When a Ta atom (in C8H21N3Ta; bonded to 3 N, and to N of the surface) of the adsorbed product of the step N-Ta(NtBu)(NEt2)2* + NH3 → N-Ta(NtBu)(NH2)(NEt2)* + HNEt2 (earlier: Ta(NtBu)(NEt2)3 binds at N-H and loses NEt2 as HNEt2) on Si3N4(0001) (β phase, NH2: 6.0 nm⁻², NH: 6.0 nm⁻²) (areal coverage of 0.67 per square nanometer) is calculated with PBEsol ΔSCF on r2SCAN+rVV10 geometries (remark: its lab check passed, but had no case like this; its calibration, in a metal, may not carry over; the product may have lower forms; less sure for a transition metal in a compound), the binding energy Eb of the tantalum 4f7/2 level with respect to the vacuum level of the surface without adsorbates (calibrated to one measured line) is 28.01 eV.

When the breaking of the Si-N bond by F⁻(aq) in silicon nitride modeled as the cluster SiF3-N(SiH3)2 (2 additional explicit water molecules, 1 M etchant, associative mechanism) is calculated with ωB97M-V/SMD//B3LYP-D4 (remark: this method missed its lab check; no saddle was found, so a constrained structure stands in for it), the electronic energy change from the separated reactants to the first transition state (forming the Si-F bond) is -22.7 kJ mol⁻¹.

When the (Hf(Si) + F(O)) complex in quartz (SiO2) (P3221) (spin state with total moment 0 μB for defect charge +1 and 1 μB for defect charge 0, metastable form of the defect at charge 0) is calculated with r2SCAN (remark: it has rearranged away from the named sites; one charge is never the lowest (negative U); such energies were too low in their lab check), the vertical excitation energy from the defect level to the CBM, initial charge state 0 is 3.08 eV and the photon energy of vertical emission on hole capture at charge 0, if radiative is 3.53 eV.

We ran PBEsol on rescaled r2SCAN geometries on P(i) in Ti (P63/mmc) (most favorable position, P 6-fold coordinated by Ti, with respect to P in gaseous P2) (remark: not checked against measurements) and found that its solution energy without ZPE correction is -2.12 eV and its solution energy with zero-point vibrational energy (ZPVE) evaluated at the r2SCAN level is -2.07 eV.

When C(In) in InAlP2 (P-4m2) is calculated with HSE06 (remark: a charge may not be stable; this method missed its lab check on levels), the ZPL (h⁺ capture at q = 0) is 1.40 eV, the reorganisation energy λ for hole capture by a centre of charge 0 is 0.95 eV, the mean phonon energy ħω for hole capture at q = 0 is 16 meV, the lower bound on the Huang–Rhys factor S for hole capture in charge state 0 is 60.8 and the classical barrier for nonradiative hole capture in charge state 0 is 0.05 eV.

We ran r2SCAN ΔSCF on r2SCAN+rVV10 geometries on a surface Zr atom (bonded to 6 O; 1.9 Å below the adsorbate-free surface's top heavy atom) beside reacted Ta(NMe2)5 (turned into C10H31N5Ta (with H from the slab, on O)) on hydroxylated m-ZrO2(-111) at a bridging OH coverage of 4.5 nm⁻² (areal coverage of 0.75 per square nanometer) (remark: its lab check passed, but had no case like this; other products may be lower; less sure for a transition metal in a compound) and found that its ΔEB(Zr 3d5/2) relative to the substrate line is 0.00 eV, its Zr 3d5/2 core-level shift excluding final-state screening, relative to the same line of the substrate is -0.03 eV and its final-state contribution to the Zr 3d5/2 core-level shift relative to the substrate peak is 0.03 eV.

We ran PBEsol on r2SCAN+rVV10 geometries on (111)-oriented polar orthorhombic ZrO2 (space group Pca2_1) between short-circuited (0001)-oriented ruthenium electrodes (6 cation planes thick, hcp Ru strained to fit the film, abrupt single-domain model, polarization counted from cubic fluorite, with 1/2 N added for each outermost cation at its top interface, polarized toward the top interface) (remark: not checked against measurements) and found that its through-thickness electric field in the film (positive along P, negative against it) is 2.1 MV/cm.

When an O atom (bonded to 3 In; 3.54 Å from the defect) at interstitial H (charge +1; as a hydroxyl; nearest metals In at 2.7 Å, In at 2.7 Å, In at 2.7 Å, In at 3.2 Å and In at 3.8 Å) in a-In2O3 is calculated with r2SCAN (remark: not checked against measurements; a learned potential made the glass; the structure isn't a minimum in HSE06; without the cell's charged background, about 0.2 eV higher per unit of positive charge; with the core hole its sign may differ), the ΔEB(O 1s, initial state) with respect to the pristine-film O average is -0.70 eV and the O 1s binding energy shift without final-state effects, relative to the same atom in the absence of the defect is -0.01 eV.

We ran DD-RSH-CAM on Ca on Mo's site in 2H-MoSe2 (P63/mmc) (remark: a further charge may be stable) and found that its highest stable charge state is 0.00 e.

We ran HSE06 on In substituting for Al near the a-Al2O3/a-In3GaZn2O8 interface (a-Al2O3 side, 0.3 Å from interface 1, site with 4 O nearest neighbors) (remark: one site in one model; the glass itself may hold the carrier; a charge may be bound only by the small cell; this method missed its lab check) and found that its trap energy ET − EV for the +1/0 transition, with respect to the a-In3GaZn2O8 valence band is 0.83 eV, its trap depth below the conduction band of amorphous In3GaZn2O8, +1/0 transition is 1.43 eV, its trap energy ET − EV for the +1/0 transition, with respect to the a-Al2O3 valence band is 0.67 eV and its trap depth below the conduction band of amorphous Al2O3, +1/0 transition is 4.77 eV.

We ran PBEsol on the band of the bend of SiH bonded to three Si (2 modes per cell) at the reacting site before the step Cl* + H* → HCl(g) (at two top atoms that face each other across a trough (Ge-Cl and Ge-H)) on otherwise H-covered Si(110) (1.3 nm² cell) (remark: not checked against measurements; rough, from few k-points) and found that its infrared band strength per cell, summed over the two in-plane axes is 450 km/mol.

We ran rev-vdW-DF2 on Al(C2H5)2F(ads) on NiAl(100) with Al termination (remark: some starts fell apart, so it may be short-lived) and found that its shortest bond between an Al atom of the adsorbate and an Al atom of the surface is 2.69 Å, its shortest C–Al bond length between adsorbate and surface is 2.22 Å, its shortest F–Al bond length between adsorbate and surface is 1.83 Å, its maximum Al–C bond distance in the adsorbate is 2.19 Å, its longest C-C bond length in the adsorbate is 1.54 Å and its Al-F bond length of the adsorbed species is 1.89 Å.

When tetragonal P42/nmc Hf0.75Zr0.25O2 with Al substituting 6.25% of the cation sites and charge-compensating vacancies on 1.56% of the O sites (stress-free, Hf23Zr7Al2O63 SQS supercell, one configuration) is calculated with HSE06 (remark: the same calculation in r2SCAN+rVV10 missed its lab check; the tetragonal cell is distorted, and is tetragonal only on average; the cell is held, and may deform if free), the εr^S (static, mean) is 44.8, the smallest principal value of εr^S (static) is 22.5, the intermediate principal clamped static permittivity ε^S is 46.4 and the maximum principal value of the clamped static dielectric tensor (constant strain) is 65.5.

We ran r2SCAN-D4/SMD//B3LYP-D4 on the wet-etch reaction in which aqueous F⁻ breaks the Si-Si bond of silicon modeled as a SiF3-SiH2OH cluster (3 additional explicit water molecules, 1 M etchant, associative mechanism) (remark: this method missed its lab check) and found that its relative Gibbs energy of the pre-reactive complex (25 °C, separated reactants as zero) is -0.9 kJ mol⁻¹, its ΔG_TS1 relative to the sum of the isolated reactants (Si–F bond making, T = 25 °C) is 0.6 kJ mol⁻¹, its Gibbs free energy of the first intermediate (adduct) relative to the separated reactants at 25 °C is -34.9 kJ mol⁻¹, its Gibbs energy of the second transition state relative to the separated reactants (Si-O forms, Si-Si breaks and H transfer, 25 °C) is 52.3 kJ/mol, its second-intermediate free energy referenced to the free reactants (bond broken, entering group bonded to the centre, 25 °C) is 22.0 kJ mol⁻¹ and its TS3 Gibbs energy vs. free reactants (4 H transfers, 25 °C) is 21.4 kJ mol⁻¹.

When octafluorocyclobutane adsorbed on bare GaAs(110) (molecular adsorbate, areal density 0.74 nm⁻²) is calculated with r2SCAN+rVV10, the net QTAIM charge of the adsorbate is -0.08 e and the adsorption-induced change in vacuum level, ΔE_vac is -0.12 eV.

We ran LDA on r2SCAN+rVV10 geometries on a short-circuited TaC(111)/Ga0.67Sc0.33N(0001)/TaC(111) capacitor with a wurtzite film and Ta-terminated electrodes (thickness = 8 cation planes, lower-concentration cation in ordered zigzag chains, misfit strain applied to the rock-salt TaC electrodes, abrupt interfaces and a single domain assumed) (remark: the same calculation in r2SCAN+rVV10 missed its lab check; includes any change in the interface's bonding) and found that its Φn(P away from electrode) − Φn(P toward electrode) is 0.75 eV.